formula & space group & method & remark & result \\
\hline
Pb2BiI & R-3m & PET-OMAD-S (machine-learned potential) & - & second-order elastic constant C$_{44}$ 21.95 GPa; Poisson's ratio ν$_H$ in the Hill approximation 0.330; longitudinal sound velocity v$_l$ (polycrystalline) 2.281 km/s; aggregate shear-wave velocity V$_S$ 1.148 km/s; Debye temperature Θ$_D$ from the average sound velocity 116.4 K \\
MgHgS$_2$ & R$\bar{3}$m, #166 & N12 & - & second-order elastic constant C$_{44}$ -1.80 GPa \\
Na2CaO2 & P-3m1 & PET-OMat-S+D3(BJ) (machine-learned potential) & - & second-order elastic constant C$_{44}$ 53.71 GPa; Poisson's ratio ν$_H$ in the Hill approximation 0.231; longitudinal sound velocity v$_l$ (polycrystalline) 6.701 km/s; aggregate shear-wave velocity V$_S$ 3.964 km/s; Debye temperature Θ$_D$ from the average sound velocity 548.4 K \\
LiInAs & P-3m1 & PET-MAD-S 1.6 (machine-learned potential) & - & second-order elastic constant C$_{44}$ 28.41 GPa; Poisson's ratio ν$_H$ in the Hill approximation 0.237; longitudinal sound velocity v$_l$ (polycrystalline) 4.148 km/s; aggregate shear-wave velocity V$_S$ 2.434 km/s; Debye temperature Θ$_D$ from the average sound velocity 283.4 K \\
YHfIrZn & F-43m & DFT (PBEsol) & - & second-order elastic constant C$_{44}$ 12.31 GPa; free-carrier plasma energy averaged over all directions 3.844 eV; direction-averaged ρλ 13.52 10⁻¹⁶ Ω m²; Poisson's ratio ν$_H$ in the Hill approximation 0.426; longitudinal sound velocity v$_l$ (polycrystalline) 3.720 km/s; aggregate shear-wave velocity V$_S$ 1.335 km/s \\
RhCu$_3$Al$_4$ & P4/mmm, #123 & MACE-MPA-0 (machine-learned potential) & - & second-order elastic constant C$_{44}$ 81.14 GPa; Poisson's ratio ν$_H$ in the Hill approximation 0.358; longitudinal sound velocity v$_l$ (polycrystalline) 5.525 km/s; aggregate shear-wave velocity V$_S$ 2.600 km/s; Debye temperature Θ$_D$ from the average sound velocity 368.5 K \\
Hg$_2$Zn$_4$Se$_3$Te$_3$ & P3m1, #156 & Stillinger-Weber (force field) & - & second-order elastic constant C$_{44}$ 18.76 GPa; Poisson's ratio ν$_H$ in the Hill approximation 0.337; longitudinal sound velocity v$_l$ (polycrystalline) 3.641 km/s; aggregate shear-wave velocity V$_S$ 1.803 km/s; Debye temperature Θ$_D$ from the average sound velocity 200.7 K \\
BeSiBi$_2$ & I$\bar{4}$2d, #122 & DFT (PBEsol) & - & second-order elastic constant C$_{44}$ 40.12 GPa; Γ-point frequency of the computational cell's topmost phonon branch 465.8 1/cm; Poisson's ratio ν$_H$ in the Hill approximation 0.243; longitudinal sound velocity v$_l$ (polycrystalline) 3.651 km/s; aggregate shear-wave velocity V$_S$ 2.128 km/s; Debye temperature Θ$_D$ from the average sound velocity 234.9 K \\
NaGaSe$_2$ & R$\bar{3}$m, #166 & PET-OMAD-S (machine-learned potential) & - & second-order elastic constant C$_{44}$ 23.70 GPa; Poisson's ratio ν$_H$ in the Hill approximation 0.275; longitudinal sound velocity v$_l$ (polycrystalline) 4.015 km/s; aggregate shear-wave velocity V$_S$ 2.237 km/s; Debye temperature Θ$_D$ from the average sound velocity 267.0 K \\
Mn$_4$AlC & I422, #97 & SevenNet-l3i5 (machine-learned potential) & - & second-order elastic constant C$_{44}$ 62.80 GPa; Poisson's ratio ν$_H$ in the Hill approximation 0.281; longitudinal sound velocity v$_l$ (polycrystalline) 5.822 km/s; aggregate shear-wave velocity V$_S$ 3.212 km/s; Debye temperature Θ$_D$ from the average sound velocity 488.0 K \\
Sr$_2$SeF$_2$ & I4/mmm, #139 & PET-MAD-S 1.6 (machine-learned potential) & - & second-order elastic constant C$_{44}$ 19.41 GPa; Poisson's ratio ν$_H$ in the Hill approximation 0.267; longitudinal sound velocity v$_l$ (polycrystalline) 4.473 km/s; aggregate shear-wave velocity V$_S$ 2.522 km/s; Debye temperature Θ$_D$ from the average sound velocity 303.9 K \\
NaGeSb & R3m, #160 & DFT (PBEsol) & - & second-order elastic constant C$_{44}$ 11.31 GPa; Poisson's ratio ν$_H$ in the Hill approximation 0.263; longitudinal sound velocity v$_l$ (polycrystalline) 3.459 km/s; aggregate shear-wave velocity V$_S$ 1.960 km/s; Debye temperature Θ$_D$ from the average sound velocity 215.0 K \\
FeNi$_3$S$_4$ & P$\bar{4}$3m, #215 & DFT (PBEsol) & - & second-order elastic constant C$_{44}$ 23.67 GPa; largest single-site spin moment (m$_{max}$) 0.633 μB; Poisson's ratio ν$_H$ in the Hill approximation 0.278; longitudinal sound velocity v$_l$ (polycrystalline) 4.473 km/s; aggregate shear-wave velocity V$_S$ 2.482 km/s; Debye temperature Θ$_D$ from the average sound velocity 326.7 K \\
TlGaCl$_6$ & R$\bar{3}$, #148 & PET-MAD-S 1.6 (machine-learned potential) & - & second-order elastic constant C$_{44}$ 21.64 GPa; Γ-point frequency of the computational cell's topmost phonon branch 300.6 1/cm; Poisson's ratio ν$_H$ in the Hill approximation 0.267; longitudinal sound velocity v$_l$ (polycrystalline) 3.686 km/s; aggregate shear-wave velocity V$_S$ 2.078 km/s; Debye temperature Θ$_D$ from the average sound velocity 240.4 K \\
MgPb$_3$Sn$_2$Se$_6$ & P3m1, #156 & PET-OMAD-S (machine-learned potential) & - & second-order elastic constant C$_{44}$ 40.55 GPa; Poisson's ratio ν$_H$ in the Hill approximation 0.294; longitudinal sound velocity v$_l$ (polycrystalline) 3.439 km/s; aggregate shear-wave velocity V$_S$ 1.859 km/s; Debye temperature Θ$_D$ from the average sound velocity 207.6 K \\
AuCu$_6$Si & P$\bar{6}$m2, #187 & DFT (PBEsol) & - & second-order elastic constant C$_{44}$ 43.86 GPa; Poisson's ratio ν$_H$ in the Hill approximation 0.362; longitudinal sound velocity v$_l$ (polycrystalline) 4.803 km/s; aggregate shear-wave velocity V$_S$ 2.235 km/s; Debye temperature Θ$_D$ from the average sound velocity 325.2 K \\
Ti$_3$TaC$_2$As$_2$ & P3m1, #156 & DFT (PBEsol) & - & second-order elastic constant C$_{44}$ 175.8 GPa; Poisson's ratio ν$_H$ in the Hill approximation 0.290; longitudinal sound velocity v$_l$ (polycrystalline) 6.393 km/s; aggregate shear-wave velocity V$_S$ 3.475 km/s; Debye temperature Θ$_D$ from the average sound velocity 488.8 K \\
Ta8Al & I4/mmm & PET-OMAD-S (machine-learned potential) & - & second-order elastic constant C$_{44}$ 66.02 GPa; Poisson's ratio ν$_H$ in the Hill approximation 0.401 \\
Mg2ScGe & P4/mmm & PET-OMat-S (machine-learned potential) & - & second-order elastic constant C$_{44}$ 49.57 GPa; Poisson's ratio ν$_H$ in the Hill approximation 0.202; longitudinal sound velocity v$_l$ (polycrystalline) 5.799 km/s; aggregate shear-wave velocity V$_S$ 3.542 km/s; Debye temperature Θ$_D$ from the average sound velocity 430.2 K \\
Hf2Zr3Ga & P4/mmm & PET-OMat-S (machine-learned potential) & - & second-order elastic constant C$_{44}$ 64.39 GPa; Poisson's ratio ν$_H$ in the Hill approximation 0.325; longitudinal sound velocity v$_l$ (polycrystalline) 3.985 km/s; aggregate shear-wave velocity V$_S$ 2.029 km/s; Debye temperature Θ$_D$ from the average sound velocity 242.7 K \\
LaBiO$_2$I$_2$ & P4mm, #99 & PET-OMAD-S (machine-learned potential) & - & second-order elastic constant C$_{44}$ 1.37 GPa; Poisson's ratio ν$_H$ in the Hill approximation 0.259; longitudinal sound velocity v$_l$ (polycrystalline) 2.506 km/s; aggregate shear-wave velocity V$_S$ 1.428 km/s; Debye temperature Θ$_D$ from the average sound velocity 160.4 K \\
WV$_4$C$_5$ & P$\bar{6}$m2, #187 & MACE-MPA-0 (machine-learned potential) & - & second-order elastic constant C$_{44}$ 99.83 GPa; Poisson's ratio ν$_H$ in the Hill approximation 0.318; longitudinal sound velocity v$_l$ (polycrystalline) 8.386 km/s; aggregate shear-wave velocity V$_S$ 4.331 km/s; Debye temperature Θ$_D$ from the average sound velocity 678.9 K \\
Ag$_2$HgSiTe$_4$ & I$\bar{4}$2m, #121 & DFT (PBEsol) & - & second-order elastic constant C$_{44}$ 21.50 GPa; Γ-point frequency of the computational cell's topmost phonon branch 340.6 1/cm; Poisson's ratio ν$_H$ in the Hill approximation 0.361; longitudinal sound velocity v$_l$ (polycrystalline) 3.245 km/s; aggregate shear-wave velocity V$_S$ 1.513 km/s; Debye temperature Θ$_D$ from the average sound velocity 162.1 K \\
LaMnSi$_3$ & I4mm, #107 & PET-OMat-S (machine-learned potential) & - & second-order elastic constant C$_{44}$ 51.60 GPa; Poisson's ratio ν$_H$ in the Hill approximation 0.276; longitudinal sound velocity v$_l$ (polycrystalline) 5.870 km/s; aggregate shear-wave velocity V$_S$ 3.264 km/s; Debye temperature Θ$_D$ from the average sound velocity 416.2 K \\
V2Pd2C & R-3m & PET-OMat-S (machine-learned potential) & - & second-order elastic constant C$_{44}$ 62.68 GPa; Poisson's ratio ν$_H$ in the Hill approximation 0.297; longitudinal sound velocity v$_l$ (polycrystalline) 5.750 km/s; aggregate shear-wave velocity V$_S$ 3.091 km/s; Debye temperature Θ$_D$ from the average sound velocity 441.3 K \\
K5AuO2Te & P4/mmm & MACE-MPA-0+D3(BJ) (machine-learned potential) & - & second-order elastic constant C$_{44}$ 6.52 GPa; Poisson's ratio ν$_H$ in the Hill approximation 0.303; longitudinal sound velocity v$_l$ (polycrystalline) 3.327 km/s; aggregate shear-wave velocity V$_S$ 1.768 km/s; Debye temperature Θ$_D$ from the average sound velocity 190.8 K \\
CuAlF6 & R-3 & SevenNet-0 (machine-learned potential) & - & second-order elastic constant C$_{44}$ 43.59 GPa; Poisson's ratio ν$_H$ in the Hill approximation 0.100; longitudinal sound velocity v$_l$ (polycrystalline) 4.815 km/s; aggregate shear-wave velocity V$_S$ 3.211 km/s; Debye temperature Θ$_D$ from the average sound velocity 452.0 K \\
SrMg2Bi2 & P-3m1 & PET-OMAD-S (machine-learned potential) & - & second-order elastic constant C$_{44}$ 24.75 GPa; Poisson's ratio ν$_H$ in the Hill approximation 0.255; longitudinal sound velocity v$_l$ (polycrystalline) 3.374 km/s; aggregate shear-wave velocity V$_S$ 1.936 km/s; Debye temperature Θ$_D$ from the average sound velocity 203.2 K \\
In$_3$WTe$_2$ & I4/mmm, #139 & MACE-MPA-0 (machine-learned potential) & doubtful: the cell is unstable against strain in DFT & second-order elastic constant C$_{44}$ 9.21 GPa; Poisson's ratio ν$_H$ in the Hill approximation 0.348 \\
SrLa$_2$S$_2$F$_4$ & I4/mmm, #139 & PET-MAD-S 1.6 (machine-learned potential) & - & second-order elastic constant C$_{44}$ 43.99 GPa; Poisson's ratio ν$_H$ in the Hill approximation 0.293; longitudinal sound velocity v$_l$ (polycrystalline) 5.323 km/s; aggregate shear-wave velocity V$_S$ 2.882 km/s; Debye temperature Θ$_D$ from the average sound velocity 364.7 K \\
Ag$_4$SSe & P4mm, #99 & MACE-MPA-0 (machine-learned potential) & - & second-order elastic constant C$_{44}$ 2.29 GPa; Poisson's ratio ν$_H$ in the Hill approximation 0.306 \\
BaZnBiH & P3m1, #156 & MACE-MPA-0 (machine-learned potential) & - & second-order elastic constant C$_{44}$ 28.83 GPa; Poisson's ratio ν$_H$ in the Hill approximation 0.258; longitudinal sound velocity v$_l$ (polycrystalline) 3.244 km/s; aggregate shear-wave velocity V$_S$ 1.853 km/s; Debye temperature Θ$_D$ from the average sound velocity 209.2 K \\